Computed values

With r2SCAN+rVV10//rev-vdW-DF2, we obtain for Al(C2H5)3 adsorbed on the Al/Ni-terminated (110) surface of NiAl precovered with 0.6 iPr-amd per nm² (1.64 nm² cell, iPr-amd: N,N'-diisopropylacetamidinate) (remark: the same calculation in rev-vdW-DF2 missed its lab check on clean surfaces) an energy of adsorption (negative = exothermic) of -1.47 eV.
Calculations on Be on Au's site in AuAl2 (space group Fm-3m) with RPBE on r2SCAN geometries (remark: not checked against measurements) yield a Be impurity formation energy, referenced to bulk Be and bulk Au of 1.65 eV.
Calculations on a short-circuited Co(0001)/wurtzite ZnO(0001)/Co(0001) capacitor (t = 8 cation planes, hcp Co with in-plane lattice set to the film's, abrupt interfaces, single polarization domain) with r2SCAN+rVV10 (remark: the same calculation in HSE06 missed its lab check; an electrode reconstructed; carriers spilled into the film in r2SCAN+rVV10, so barriers and fields reflect a pinned band edge, not the interface) yield an E_C − E_F at the interface that the polarisation points away from of -0.76 eV, a Schottky barrier for electrons Φ_Bn (P toward the contact) of 0.24 eV, a Φ_p (P pointing away from the interface) of 1.94 eV and a Schottky barrier for holes Φ_Bp (P toward the contact) of 0.94 eV.
Calculations on Ba on Hf's site next to interstitial Cu in monoclinic HfO2 (space group P21/c) (charge -1, atom: Cu with 4 O at 1.96 to 2.09 Å and 3 Hf at 2.50 to 2.80 Å, part of the defect) with r2SCAN ΔSCF (remark: such values missed their lab check, which had only other elements) yield a Cu 2p core-level shift with respect to Cu_Hf in the -3 charge state of 2.62 eV, an initial-state Cu 2p binding-energy shift with respect to the Cu_Hf defect with charge -3 of 2.91 eV and a final-state screening term in ΔE_B(Cu 2p) relative to Cu_Hf(q = -3) of -0.29 eV.
With rev-vdW-DF2, we obtain for SiH2I2* dissociation to SiHI2* + H* on the Co/Si termination of CoSi(100), EtCp-precovered at 1.9 nm⁻² (surface cell area 1.56 nm²) (remark: not checked against measurements; it may split as it lands) a ΔE_rxn (species adsorbed separately) of -0.02 eV.
Calculations on the etch step *OH + *OH → *O + H2O(g) (H2O forming from OH and a neighbouring OH; once the site has reacted with 2 HCl) on bare IrO2(110) (1.20 nm² cell) with transition-state theory on rev-vdW-DF2//r2SCAN+rVV10 (remark: not checked against measurements; the initial surface may have a lower form; the products lie above the transition state) yield a log10[k(25 °C)/s⁻¹] for crossing the barrier of -25.9, a log10[k(250 °C)/s⁻¹] for crossing the barrier of -8.7 and a log10[k(600 °C)/s⁻¹] for crossing the barrier of 0.5.
Calculations on a niobium dopant on an indium site (NbIn) in InP (total magnetic moment 1 μB for q = +1 and 2 μB for q = 0) with HISS (remark: such barriers missed their lab check, and real ones can be far lower) yield an electron capture barrier E_b (classical, CCD, initial charge state q = +1) of 1.37 eV, an activation barrier for capture of an electron at charge +1, Marcus model of 1.23 eV and a Marcus-theory energy barrier to hole capture, initial charge 0 of 0.30 eV.
Calculations on interstitial gold (Au_i) in NNb2 (space group P-31m) with RPBE on r2SCAN geometries (remark: not checked against measurements; a lower, disordered structure isn't counted) yield a solution energy of Au relative to bulk Au of 6.46 eV.
Calculations on the band of the C-C stretch of CH bonded to two C and Ru (mixed with the bend of CH bonded to two C and Ru; the 5th highest in wavenumber of 5 such; one mode per cell) at the reacting site after the step RuCp2 → Ru(C5H5)* + C5H5* on bare Ru(0001) (1.0 nm² cell) with r2SCAN+rVV10 (remark: such values missed their lab check in r2SCAN+rVV10; the product may have lower forms) yield a harmonic frequency of 933 1/cm and a harmonic frequency with H replaced by D of 728 1/cm.
With r2SCAN ΔSCF on r2SCAN+rVV10 geometries, we obtain for an O atom (in a molecule with no bond to the surface; bonded to C and Si; one of 3 alike) of intact adsorbed (3-aminopropyl)triethoxysilane on (0001) surface of β-Si3N4 with NH2 and NH coverages of 6.0 and 6.0 nm⁻² (surface concentration Γ = 0.67 nm⁻²) (remark: its lab check passed, but had no case like this) an O 1s BE (vs. E_vac of the adsorbate-free surface, one-point calibration to experiment) of 536.70 eV.
With GGA-PBEsol, we obtain for the band of the umbrella of CH3 bonded to Si (the higher in wavenumber of 2 such; 2 modes per cell) at the reacting site after the step O-H* + HfCl4 → O-HfCl3* + HCl on α-cristobalite SiO2(101) with 2.4 OSiMe3 and 2.4 OH per nm² (1.6 nm² cell) (remark: such values missed their lab check in r2SCAN+rVV10; one of several forms of this termination; the product may have lower forms) an intensity-weighted band centre (harmonic) of 1212 1/cm.
Calculations on 2H-WS2 (P63/mmc) with Se on 2.08% of the S sites (7.7×10²⁰ cm⁻³) (bulk layered crystal, periodic array of neutral dopants, at the undoped r2SCAN+rVV10 lattice, no spin-orbit coupling) with LAK on r2SCAN+rVV10 geometries (remark: not checked against measurements) yield a M_rms·V_cell for dopant scattering of electrons (q = 0.66 Å⁻¹, states 0.00 eV from E_c) of 6 eV Å³.
Calculations on an In atom (bonded to 5 O at 2.06 to 2.18 Å) in amorphous 1:3:6 indium-gallium-zinc oxide (sample 7, generated by quenching, no defect introduced) with LAK on r2SCAN geometries (remark: such values missed their lab check, which had only other elements; a learned potential made the glass; the sign means little, as η is near 1) yield a ¹¹⁵In nuclear quadrupole coupling constant (C_Q) of 84 MHz.
With RPBE on r2SCAN geometries, we obtain for Ru replacing Hf at the metal-centered coherent twin boundary (cations on the twin plane), (111), in HfN (space group Fm-3m) (remark: not checked against measurements; the reference site may not be converged; a lower structure may be missing) an E_seg at the site nearest the fault plane, negative for binding of -0.206 eV.
Calculations on the reaction Ir(MeCp)(chd)* → Ir(MeCp)* + chd* on Ir(211) (chd: 1,3-cyclohexadiene) with harmonic transition-state theory on RPBE//rev-vdW-DF2 (remark: an adsorbate's ring lies on the surface, and has nearly left its metal; DFT didn't follow the whole path; an earlier saddle may be higher) yield a 200 °C forward rate constant, log10(k/s⁻¹) of 7.3, a 300 °C forward rate constant, log10(k/s⁻¹) of 8.3 and a 400 °C forward rate constant, log10(k/s⁻¹) of 9.0.
With HSE06-D3(BJ)//r2SCAN+rVV10, we obtain for the etch step *Al + *NH2 + HF(g) → *Al-F + NH3(g) (HF turning NH2 into NH3; once the site has reacted with 1 HF) on AlN(10-10) with each surface Al terminated by one F and each surface N by one H (0.93 nm² surface cell) (remark: not checked against measurements) an energy of adsorption before reaction (negative = favourable) of -0.51 eV, a reaction energy ΔE_r (free reactants → free products) of -0.80 eV, an energy of reaction from infinitely separated reactants to surface-bound products prior to desorption of -1.93 eV and a desorption energy of the gas-phase product of 1.13 eV.